Calculated properties

Compound & Space group & System & Functional & Result \\
\hline
Pd2NiAu3Sn6 & C2/m, no. 12 & (110) surface, 8.1 Å thick & optB86b-vdW & work function 4.55 eV \\
TeSe2 & C2 & Sb substituting for Te, 1 in 8 & r2SCAN+D3(BJ) & ΔE_sub -0.15 eV \\
TaCo & Cmcm, no. 63 & (010) surface, 4.1 Å thick & PBEsol & calculated VBM–CBM gap 0.00 eV \\
B2 TiRu & - & Au-for-Ti substitution (AuTi), substitution level 1/16 & PBEsol & average DOS within approximately ±0.4 eV of the Fermi level 0.380 states/eV per atom \\